At the vdW-DF3-opt2 level, orthorhombic SmCrO₃ shows a unit-cell parameter a of 5.528 Å, a unit-cell parameter b of 7.617 Å and a c-axis length of 5.322 Å. In the lab, it shows a = 3.812 Å (perovskite, cubic or pseudocubic cell, on the paper's own axes).